{"formula": "K2PbBi2O6", "sg": "C2/m", "xc": "r²SCAN + spin-orbit coupling", "hole-band spin splitting [meV]": 0.00, "linear-in-k valence-band spin-splitting parameter [eV Å]": 0.00, "conduction band spin-splitting energy [meV]": 0.00, "CB spin-splitting coefficient α [eV Å]": 0.00}
{"formula": "Li2TlI2Br", "sg": "P-4m2", "xc": "r²SCAN + spin-orbit coupling", "hole-band spin splitting [meV]": 130, "spin-orbit split-off energy of the conduction band [eV]": 0.91, "conduction band spin-splitting energy [meV]": 11, "CB spin-splitting coefficient α [eV Å]": 0.24}
{"formula": "SnAl₂Ga₃La₃O₁₄", "sg": "P321, #150", "xc": "r²SCAN + spin-orbit coupling", "hole-band spin splitting [meV]": 7, "linear-in-k valence-band spin-splitting parameter [eV Å]": 0.06, "conduction band spin-splitting energy [meV]": 0.00}
{"formula": "SnPtO₄", "sg": "I4₁md, #109", "xc": "r²SCAN + spin-orbit coupling", "hole-band spin splitting [meV]": 190, "conduction band spin-splitting energy [meV]": 4}
{"formula": "CuLa₂LiO₂Te₂", "sg": "P4̄m2, #115", "xc": "r²SCAN + spin-orbit coupling", "hole-band spin splitting [meV]": 0.00, "conduction band spin-splitting energy [meV]": 61}
{"formula": "C₁₃H₁₇BrCl₂N₂OPtS", "sg": "P1̄, #2", "xc": "r²SCAN + spin-orbit coupling", "hole-band spin splitting [meV]": 0.00, "linear-in-k valence-band spin-splitting parameter [eV Å]": 0.00, "conduction band spin-splitting energy [meV]": 0.00, "CB spin-splitting coefficient α [eV Å]": 0.00}
{"formula": "PbSrCl₄", "sg": "I4₁/amd, #141", "xc": "r²SCAN + spin-orbit coupling", "hole-band spin splitting [meV]": 0.00, "linear-in-k valence-band spin-splitting parameter [eV Å]": 0.00, "conduction band spin-splitting energy [meV]": 0.00, "CB spin-splitting coefficient α [eV Å]": 0.00}
{"formula": "K₆H₂ICl₃", "sg": "C2/m, #12", "xc": "r²SCAN + spin-orbit coupling", "hole-band spin splitting [meV]": 0.00, "linear-in-k valence-band spin-splitting parameter [eV Å]": 0.00, "conduction band spin-splitting energy [meV]": 0.00, "CB spin-splitting coefficient α [eV Å]": 0.00}